Calculated properties

Formula & Symmetry & System & Theory & Remark & Result & experiment \\
\hline
Hf$_{4}$TiC$_{2}$N$_{3}$ & R3m & -0.75% [0001] uniaxial strain & PET-MAD-S 1.6 (machine-learned potential) & - & energy relative to the unstrained structure 0.700 meV atom⁻¹; uniaxial tensile stress (negative in compression) -2.595 GPa & - \\
CuTlAl & Fmmm & - & PET-MAD-S 1.6 (machine-learned potential) & doubtful: it relaxed to a cell whose proportions differ from the given one's by over 8% & enthalpy of formation 0.14 eV/atom & - \\
La$_{5}$Ge$_{3}$ & P6$_{3}$/mcm & - & DFT-LDA & - & density of electronic states g(E) within roughly 0.4 eV on either side of the Fermi level 1.050 states/eV per atom & - \\
HgB2CSn & Pmn21 & - & DFT (PBEsol) & - & enthalpy of formation 0.62 eV/atom & - \\
Sr$_{3}$HfZr$_{2}$O$_{9}$ & Cmmm & - & DFT (PBEsol) & - & conduction-band effective mass 0.48 m_e & - \\
Cs3Rb3O2Br2 & Fmmm & -1.5% biaxial strain in the (001) plane & DFT (PBE) & - & reciprocal of the direction-averaged inverse hole effective mass 0.881 m_e; energy relative to the unstrained structure 2.219 meV atom⁻¹; avg. in-plane stress (+ = tension) -0.608 GPa & - \\
Pr$_{3}$GaC & Pm$\bar{3}$m & - & SevenNet-l3i5 (machine-learned potential) & - & atomic volume 27.0 Å³/atom & - \\
Nb$_{3}$Mo$_{5}$ & C2/m & - & PET-MAD-S 1.6 (machine-learned potential) & without LO-TO splitting & top zone-centre optical mode 214 cm⁻¹ & - \\
FePt$_{2}$Ni$_{3}$ & P4/mmm & +2% (001) biaxial strain & DFT (PBEsol) & - & net spin moment 0.89 μB per atom & - \\
WRu$_{2}$Al & P4/mmm & - & DFT (PBEsol) & - & atomic volume 13.9 Å³/atom & - \\
Ga$_{3}$SbS$_{4}$ & I4/mmm & -1.5% (001) biaxial strain & r2SCAN meta-GGA & - & energy relative to the unstrained structure 3.925 meV atom⁻¹; avg. in-plane stress (+ = tension) -2.183 GPa & - \\
Pt$_{2}$Ga$_{3}$ & P$\bar{3}$m1 & - & CHGNet 0.3.0 (machine-learned potential) & without LO-TO splitting & top zone-centre optical mode 158 cm⁻¹ & - \\
ZnIn$_{2}$SiO$_{6}$ & R$\bar{3}$ & +1% (0001) biaxial strain & DFT (PBE) & - & energy relative to the unstrained structure 2.399 meV atom⁻¹; avg. in-plane stress (+ = tension) 3.830 GPa & - \\
cubic PbTiO$_{3}$ & - & starting symmetry: Pmmm & revPBE & - & enthalpy of formation -2.10 eV/atom & PbTiO3 (macedonite, P4mm): formation enthalpy = -1198.7 kJ/mol (298.15 K) \\
Ti4TaC2N3 & R3m & - & TPSS & - & density of electronic states g(E) within roughly 0.2 eV on either side of the Fermi level 0.378 states/eV per atom & - \\
Ga5Al3Se6S2 & P3m1 & +2% biaxial strain in the (0001) plane & HSE06@PBE & - & computed minimum vertical band gap 1.325 eV & - \\
wurtzite AlN & P63mc & - & PET-OMat-S (machine-learned potential) & - & energy relative to zinc blende -21.43 meV atom⁻¹ & - \\
MnFe$_{6}$Co & P4/mmm & -0.5% (001) biaxial strain & DFT (PBE) & - & net spin moment 2.04 μB per atom & - \\
KZnP & P6$_{3}$/mmc & +1% (0001) biaxial strain & r2SCAN meta-GGA & - & energy relative to the unstrained structure 1.907 meV atom⁻¹; avg. in-plane stress (+ = tension) 1.511 GPa & - \\
Sb$_{2}$AlP$_{2}$As & P3m1 & - & r2SCAN meta-GGA & - & enthalpy of formation -0.07 eV/atom & - \\
TiSeTe & - & 2D slab, +2% uniaxial strain along the shortest lattice vector & DFT (PBE) & - & computed energy band gap 0.00 eV & - \\
TeSe & P4/mmm & -2.25% [110] uniaxial strain & DFT (PBEsol) & without LO-TO splitting & top zone-centre optical mode 162 cm⁻¹ & - \\
HfSi$_{2}$O$_{6}$ & C222 & ε = +2% along [010], all other strain components zero & DFT (PBE) & - & ⟨d$_{NN}$⟩ 1.671 Å; shortest Hf–neighbor distance in the first coordination shell 1.957 Å; longest Hf–neighbour distance in the first coordination sphere 1.957 Å & - \\
Zr$_{2}$PdNi & P4/mmm & - & DFT (PBEsol) & - & density of electronic states g(E) within roughly 0.2 eV on either side of the Fermi level 1.187 states/eV per atom; average v$_{F}$ 3.514 10⁵ m/s; modulus of rigidity (Hill average) 13.58 GPa; Young's modulus (Voigt–Reuss–Hill average) 39.55 GPa; C11 155.9 GPa; C12 145.9 GPa & - \\